1. SnZnPt2Ba [I-4m2, No. 119]: r2SCAN meta-GGA Sn 5s electron count per atom (filled states) 1.6, occupied Sn 5s band centre relative to EF -7.64 eV, Sn 5p electron count per atom (filled states) 3.0, occupied Sn 5p band centre relative to EF -3.50 eV
2. Sr2NiZn7 [P-4m2]: r2SCAN meta-GGA ε2 at 0.5 eV excluding the intraband (Drude) term 76, ε2 at 0.75 eV excluding the intraband (Drude) term 48, ε2 at 1 eV excluding the intraband (Drude) term 35, ε2 at 1.25 eV excluding the intraband (Drude) term 26, ε2 at 1.5 eV excluding the intraband (Drude) term 23, ε2 at 2 eV excluding the intraband (Drude) term 13